Computed values

tetragonal Ti3RhMnCo (#139) by PBEsol → energy of mixing from Ti3RhCo2 and Ti3RhMn2 in the P4/mmm structure -20.49 meV/atom, Poisson's ratio (Hill average) 0.331, longitudinal speed of sound in a polycrystal 6.340 km/s, transverse speed of sound in a polycrystal 3.186 km/s, elastic Debye temperature 450.0 K